First-principles data

formula & symmetry & case & method & remark & static dielectric constant ε$_{0}$ & experiment \\
\hline
LiScAlBiO$_{6}$ & R3 & under uniaxial strain of +3% in the [1$\bar{1}$00] direction & r²SCAN & - & 15.0 & - \\
Cs4TlCl5 & I4 & +2.4% uniaxial strain along [100], other dimensions held & r²SCAN & - & 9.8 & - \\
AgS2 & Cc & - & r²SCAN & - & 10.0 & - \\
RbSrCaO$_{6}$I & R3 & at p = 5 GPa & PBEsol & - & 9.1 & - \\
MgLu$_{2}$SnO$_{6}$ (magnesium lutetium tin oxide) & R$\bar{3}$ & - & r²SCAN+D3(BJ) & - & 12.5 & - \\
TlHBr & Immm & - & r²SCAN & - & 11.6 & - \\
BaTiF6 & R-3m & +2.4% uniaxial strain along [11-20] & r²SCAN+D3(BJ) & - & 10.5 & - \\
Sr2SeH2 & P-3m1 & - & PBEsol & - & 9.6 & - \\
ordered MgSiAs$_{0.5}$P$_{1.5}$ & C2 & - & PBEsol & doubtful & 11.7 & - \\
InGa3N4 & I-42m & - & r²SCAN & - & 10.9 & - \\
ordered BeS$_{0.5}$Te$_{0.5}$ & I$\bar{4}$2d & (001) biaxial strain, ε = +3.6% & GAM & - & 9.2 & - \\
MgZn$_{2}$Se$_{3}$ (magnesium zinc selenide) & P3m1 & - & PBEsol & - & 9.3 & - \\
K2Li2SeTe & P4mm & - & PBEsol & - & 8.7 & - \\
MgLa$_{2}$SnO$_{6}$ (magnesium lanthanum tin oxide) & R$\bar{3}$ & - & r²SCAN & - & 42.9 & La(Mg0.5Sn0.5)O3 (alloy, P21/c): static permittivity 20.1 (ceramic, microwave frequency) \\
Li2GaBS4 & I-4 & - & PBEsol & - & 8.0 & - \\
Sr4As2ClBr & P2/m & +1% biaxial strain in the (100) plane & r²SCAN & - & 13.3 & - \\
Sc$_{2}$ZnGeN$_{4}$ & I$\bar{4}$ & biaxially strained by +2.4% in the (110) plane, cell otherwise fixed & PBEsol & - & 13.1 & - \\
stannite Zn$_{2}$CuInS$_{4}$ & I$\bar{4}$2m & - & PBEsol & doubtful & 10.7 & - \\
zinc-blende AlP & F-43m & +3% biaxial strain in the (111) plane & PBEsol & - & 10.9 & unstrained AlP (zincblende, F-43m): static permittivity 9.8 (298 K) \\
ilmenite-type ZnTiO$_{3}$ & - & - & r²SCAN & - & 24.4 & static permittivity 20 (at 1 MHz) \\
ordered Mg$_{0.5}$Cd$_{0.5}$HOF & Pm & - & PBEsol & - & 7.6 & - \\
AuAsCO & P21/m & - & r²SCAN+D3(BJ) & - & 6.2 & - \\
Rb$_{2}$AuI (rubidium gold iodide) & R3m & - & PBEsol & - & 5.9 & - \\
Sr2CaO3 & P-3m1 & - & PBEsol & - & 18.2 & - \\